Simulation summary

KNbO3 in Amm2, C substituting for O (6-fold site), 1 in 18 by r2SCAN (remark: doubtful: differences from other cells or methods may come from unequal k-meshes, smearings or other settings) => highest spin magnetic moment among all atomic sites 1.127 μ_B
K2BeGeCl6 in R3 by r2SCAN => elastic tensor component C44 4.43 GPa, VRH Poisson's ratio 0.353, longitudinal sound speed in the polycrystalline material 2.574 km s⁻¹, shear sound speed (polycrystalline) 1.226 km s⁻¹, Debye temperature derived from elastic moduli 131.7 K
TiRu2Ge, (110) film, about 8 Å thick, with Pb for the outermost Ge by r2SCAN => electronic density of states near the Fermi level (within about 0.2 eV) 0.566 states/eV per atom
strontium aluminum telluride (SrAl2Te4), slab model of the (100) surface, approximately 12 Å thick, indexed in the ordered unit cell, with Se on the outermost Te sites by PBEsol => calculated lowest direct bandgap 1.950 eV
hexagonal palladium monotelluride, substitutional vanadium impurity at the Pd site, 1 in every 16 substituted by r²SCAN+D3(BJ)-ATM => electronic density of states near the Fermi level (within about 0.4 eV) 0.537 states/eV per atom, near-EF spin polarization 6.70 %, net μ_spin per cell 2.876 μ_B, highest spin magnetic moment among all atomic sites 2.418 μ_B
uranyl metaborate (UB2O6) in C2/c by HSE12s => calculated lowest direct bandgap 5.418 eV
scandium bismuth oxide (ScBiO4) in Cmmm, substitutional Cd impurity at the Sc site, 1 in every 4 substituted by HSE06 => energy of substitution 9.4 eV
As1 In5 Sb4 in I-4, substitutional Te impurity at the Sb site, 1 in every 12 substituted by r2SCAN (remark: doubtful) => energy of substitution -0.2 eV
sodium iron hydride (NaFeH3) in P63/mmc, (11-20) facet, film thickness 10.0 Å by PBEsol+DMFT => largest local d moment surviving at long times in the paramagnet 1.406 μ_B, largest unscreened (instantaneous) d-shell local moment 1.990 μ_B
sodium thallium bismuth iodide (NaTl2BiI6) in R3 by PBEsol => calculated largest energy gap near the Fermi level 2.228 eV, calculated highest occupied to lowest unoccupied eigenvalue gap 2.228 eV
CoNi2 intermetallic in P-3m1 by r²SCAN-L => electronic density of states near the Fermi level (within about 0.2 eV) 1.112 states/eV per atom, mean carrier speed at the Fermi energy 3.250 10⁵ m/s, near-EF spin polarization -73.73 %, highest spin magnetic moment among all atomic sites 1.743 μ_B
barium bismuth oxide (Ba4Bi2O) in I4mm, (1 0 0) facet, film thickness 5.2 Å by PBEsol => VBM depth below vacuum 2.3 eV
Y6Rh5Ga intermetallic in Immm by MACE-MPA-0 (machine-learned potential) => minimum optical phonon frequency ω_min at the Γ point (imaginary modes negative) 60.99 1/cm
Br4 Cl2 Rb2 Te1 in I4/m by HSE06 => formation energy from the elements -1.2 eV atom⁻¹
Cr8Ru intermetallic in I4/mmm, (1 1 0) facet, film thickness 6.0 Å by r2SCAN (remark: doubtful: the cells may be in different spin or electronic states, so their differences needn't come from the stated change) => surface energy γ 2.6 J/m²
K3 Nb1 O2 S2 in Fmm2 by LDA => calculated band gap 3.0 eV
Sb2STe2 in P2/m, sheet, 1 layer by LDA => VBM depth below vacuum 5.4 eV
gallium aluminum phosphide (Ga2Al3P5) in C2, (1 0 0) facet, film thickness 17.3 Å by LDA (remark: doubtful: it includes the strain energy of another functional's geometry) => surface energy γ 1.6 J/m²
Cd3 Mg2 Se2 Te3 in I-4m2 by HSE06 => calculated lowest direct bandgap 1.967 eV
Hf3 S1 Se2 Te3 in R3, 2D slab, number of layers: 2 by r²SCAN+rVV10 => VBM depth below vacuum 4.9 eV
Ba1 O12 Sc2 Se4 in P-1, neutral interstitial Sc, 38-atom simulation cell by HSE06 (remark: doubtful) => calculated largest energy gap near the Fermi level 1.331 eV
barium arsenide (Ba5As2) in P-1, neutral Ba vacancy (4-fold site), 28-atom simulation cell by vdW-DF3-opt2 => electronic density of states near the Fermi level (within about 0.4 eV) 0.956 states/eV per atom
Cs1 K1 S1 Sr2 Te2 in Cm by PBEsol (remark: doubtful: the cell and its end members may not have kept one structure) => ΔE_mix vs. C2/m Cs2Sr2STe2 and C2/m K2Sr2STe2 7.685 meV/atom
MgLaAgIn intermetallic in F-43m, substitutional Sn impurity at the In site, 1 in every 8 substituted by r²SCAN+SOC (remark: doubtful: it includes the strain energy of another functional's geometry) => energy of substitution -0.2 eV
ilmenite-type ZnSiO3 in R-3 by HISS => calculated band gap 7.1 eV
Pb4 S3 Se1 in Cmmm by PBEsol => formation energy from the elements -0.6 eV atom⁻¹
As1 Ga3 In2 Sb4 in Imm2, (0 1 0) facet, film thickness 6.6 Å by r2SCAN => surface energy γ 0.6 J/m²
barium antimonide (Ba4Sb3) in I-43d, neutral Ba vacancy, 28-atom cell, Ba-rich growth conditions by r2SCAN => energy of formation 4.0 eV
Al2 As1 Ga2 Sb3 in Cm by PET-MAD-S 1.6 (machine-learned potential) => formation energy from the elements -0.3 eV atom⁻¹
cadmium zinc telluride (Cd4ZnTe5) in I-4 by PET-OMAD-S (machine-learned potential) => formation energy from the elements -0.4 eV atom⁻¹
Mg2 S1 Te1 in R3m, neutral Mg vacancy (next to 1 S and 3 Te), 64-atom cell, μi = μi(pure element) by vdW-DF-cx (remark: doubtful: it includes the strain energy of another functional's geometry) => energy of formation 3.4 eV
Pt2GeSi in Pmc21 by rMS-RPBEl => electronic density of states near the Fermi level (within about 0.4 eV) 0.261 states/eV per atom